Simulation summary

| formula | space group | system | theory | remark | result |
|---|---|---|---|---|---|
| tetragonal La2Ni3ZnSi4 (lanthanum nickel zinc silicide) | P-4m2 | neutral interstitial Si, 30-atom host supercell, chemical potentials taken from the elemental phases | DFT (PBEsol) | - | energy of formation 1.55 eV |
| rhombohedral SrS2O6 | R3 | 2D form, 2-layer | HSE06+D3 | - | CBM depth below vacuum 1.87 eV |
| monoclinic HfZrTaSi6 (hafnium zirconium tantalum silicide) | P2 | - | TM | - | density of states within about 0.4 eV of the Fermi energy 0.282 states/eV per atom |
| tetragonal LaAg2Si2 (lanthanum silver silicide) | I4/mmm | - | HSEsol | - | theoretical bandgap energy 0.00 eV |
| trigonal intermetallic Mg3RhPt2 | P-3m1 | neutral Pt-on-Mg antisite defect (next to 7 Pt and 1 Rh), 48-atom host supercell, chemical potentials taken from the elemental phases | DFT (PBEsol) | - | energy of formation 1.78 eV |
| Rb2ScSbTe4 | P2/m | - | DFT (r2SCAN) | - | bulk elastic modulus 30 GPa |
| InAlCl6 (indium aluminum chloride) | - | Se on the Cl site in a sheet, 1 in every 24 substituted | DFT (PBEsol) | - | net spin magnetic moment per cell 1 Bohr magnetons; maximum local spin moment 0.595 Bohr magnetons |
| Sc3Ir3BGe2 | P31m | neutral Ge-on-Ir antisite, 27-atom cell, from the pure elements | DFT (PBEsol) | - | energy of formation 1.57 eV |
| zinc-blende AlAs | F-43m | Sn substituting for Al, 25% Sn | DFT (r2SCAN) | doubtful | net spin magnetic moment per cell 0.191 Bohr magnetons; maximum local spin moment 0.044 Bohr magnetons |
| anatase TiO2 | I41/amd | neutral vacant O site, 30-site supercell | DFT (PBEsol) | doubtful: the cell isn't fully relaxed | net spin magnetic moment per cell 0.575 Bohr magnetons; maximum local spin moment 0.056 Bohr magnetons |
| rhombohedral Mg2BiN (magnesium bismuth nitride) | R-3m | (11-20) face, 9.9 Å thin film | hybrid DFT (HSE06) | doubtful: it includes the strain energy of another functional's geometry | specific surface energy 1.13 J m-2 |
| (100)-oriented tetragonal Mg5Se4Te surface | I-4m2 | 8.6 Å thin film | WC | doubtful: it includes the strain energy of another functional's geometry | specific surface energy 0.51 J m-2 |
| trigonal SnSi5C2Ge4 | P3m1 | neutral vacant Ge site (site 3 of 4), 36-site supercell | DFT (PBEsol) | - | density of states within about 0.4 eV of the Fermi energy 0.191 states/eV per atom |
| Ca4GeS5 | I4 | (100) surface, 4.4 Å film | DFT (PBEsol) | - | CBM depth below vacuum 3.21 eV |
| orthorhombic intermetallic VAu3 | Pmmn | W on the vanadium site, 1 in every 8 substituted | DFT (r2SCAN) | - | density of states within about 0.4 eV of the Fermi energy 0.639 states/eV per atom; near-E_F spin polarization 11.62 %; net spin magnetic moment per cell 2.914 Bohr magnetons; maximum local spin moment 2.362 Bohr magnetons |
| Pt3TeSe5 | - | Bi on the Te site in a sheet, 1 in every 4 substituted | DFT (PBEsol) | doubtful | workfunction 5.48 eV |
| (100)-oriented orthorhombic Al3B2As5 surface | Imm2 | 7.4 Å thin film | hybrid DFT (HSE06) | - | valence band maximum below the vacuum level 5.62 eV |
| orthorhombic BiSbTe3 | Pmn21 | 2D form, 1 ML | TM | - | theoretical min. direct gap 1.029 eV |
| orthorhombic UAs2 (uranium arsenide) | Pnma | (010) face, 5.7 Å thin film | DFT (PBEsol) | - | specific surface energy 1.27 J m-2 |
| (11-20)-oriented rhombohedral TlLuPo2 surface | R-3m | 8.8 Å thin film | WC | - | valence band maximum below the vacuum level 4.45 eV |
| monoclinic Sn4Ge4S3Se5 | Pm | P on the S site (site 2 of 3), 1 in every 6 substituted | DFT (LDA) | - | theoretical largest gap near E_F 0.585 eV; theoretical energy gap between occupied and unoccupied states 0.000 eV |
| (100)-oriented tetragonal intermetallic Nb5Pd2 surface | I4/mmm | 8.2 Å thin film | PET-OMat-S (machine-learned potential) | - | specific surface energy 2.19 J m-2 |
| cubic SnTiSrBaO6 | F-43m | - | DFT (PBEsol) | doubtful | m_h* (harmonic average over directions) 1.086 m_e |
| orthorhombic YbLaO3 | Pnma | neutral vacant Yb site, 40-atom host supercell, chemical potentials taken from the elemental phases | DFT (PBEsol) | doubtful | energy of formation 9.66 eV |
| CdI2-type HfTe2 | - | K on the Hf site, 1 in every 9 substituted | mBEEF | doubtful: it includes the strain energy of another functional's geometry | substitution energy 3.14 eV |
| (010)-oriented monoclinic Zn3HgSSe3 surface | Cm | 4.0 Å thin film | hybrid DFT (HSE06) | - | mean NN distance 2.357 Å; vertical distance between the film's topmost and bottommost nuclei 2.706 Å; minimum interatomic distance 2.255 Å |
| CaCu2Zn3 | P6/mmm | Y substituting for Ca, 1 in 6 | r2SCAN+SOC | - | density of states within about 0.4 eV of the Fermi energy 0.432 states/eV per atom |
| tetragonal Co2ZnSi (cobalt zinc silicide) | P4/mmm | (110) face, 7.6 Å thin film | optPBE-vdW | - | workfunction 4.96 eV |
| monoclinic CsTlF2 (cesium thallium fluoride) | C2/m | (001) face, 10.8 Å thin film | hybrid DFT (HSE06) | - | theoretical min. direct gap 4.835 eV |
| rhombohedral CdCrF6 (cadmium chromium fluoride) | R-3 | neutral Cr-on-Cd antisite defect, 32-site supercell | DFT (r2SCAN) | - | net spin magnetic moment per cell 12 Bohr magnetons; maximum local spin moment 2.586 Bohr magnetons |
| rhombohedral intermetallic Ba8Sr6Ir | R-3 | Rb on the Ba site (12-fold site), 1 in every 16 substituted | DFT (r2SCAN) | - | cell parameter a 11.82 Å; cell length c 21.92 Å; average bond length at the dopant site (12 nearest neighbors) 4.528 Å; atomic volume change ΔΩ/Ω_0 0.789 % |
| hexagonal intermetallic LaRu2Ga3 | P6/mmm | neutral vacant La site, 36-atom host supercell, chemical potentials taken from the elemental phases | WC | doubtful: it includes the strain energy of another functional's geometry | energy of formation 3.88 eV |